First-principles data

According to r2SCAN, YNiCu2 [Cmcm] has a mean Bader basin volume (Y) of 14.7 Å³, a mean Bader basin volume (Ni) of 15.0 Å³ and a mean Bader basin volume (Cu) of 16.1 Å³.
According to r2SCAN, Mg3Ir2In [Cmmm] has a mean Bader basin volume (Mg) of 5.5 Å³, a mean Bader basin volume (Ir) of 29.0 Å³ and a mean Bader basin volume (In) of 24.7 Å³.
At the r2SCAN level, Rb3LiCd2F9 [P-3m1] shows a mean Bader basin volume (Rb) of 23.6 Å³, a mean Bader basin volume (Li) of 3.1 Å³, a mean Bader basin volume (Cd) of 12.9 Å³ and a mean Bader basin volume (F) of 14.8 Å³.
At the r2SCAN+U level, FeGdGeO<sub>5</sub> [Pbam] shows a mean Bader basin volume (Gd) of 14.2 Å³, a mean Bader basin volume (Fe) of 7.2 Å³, a mean Bader basin volume (Ge) of 7.2 Å³ and a mean Bader basin volume (O) of 12.6 Å³.
At the r2SCAN level, ordered ScHf<sub>0.5</sub>Zr<sub>0.5</sub> [R3m] shows a mean Bader basin volume (Sc) of 15.2 Å³, a mean Bader basin volume (Hf) of 32.3 Å³ and a mean Bader basin volume (Zr) of 31.7 Å³.
At the r2SCAN level, EuK<sub>2</sub>O<sub>12</sub>P<sub>4</sub> [I-4] shows a mean Bader basin volume (K) of 19.6 Å³, a mean Bader basin volume (Eu) of 18.0 Å³, a mean Bader basin volume (P) of 2.9 Å³ and a mean Bader basin volume (O) of 16.5 Å³.
According to r2SCAN, AlMg<sub>2</sub>Zn [Pmmm] has a mean Bader basin volume (Mg) of 6.8 Å³, a mean Bader basin volume (Zn) of 28.7 Å³ and a mean Bader basin volume (Al) of 30.5 Å³.
At the r2SCAN level, As<sub>4</sub>Zn [P2<sub>1</sub>/c] shows a mean Bader basin volume (Zn) of 14.5 Å³ and a mean Bader basin volume (As) of 23.9 Å³.